Computed values

formula  symmetry  system  method  distance from the Ar atom to its nearest neighbour, C (charge +2) [Å]  distance from the Ar atom to its nearest neighbour, C (charge +1) [Å]  distance from the Ar atom to its nearest neighbour, C (charge 0) [Å]
C  Fd-3m  interstitial Ar  r2SCAN  1.60  1.51  1.46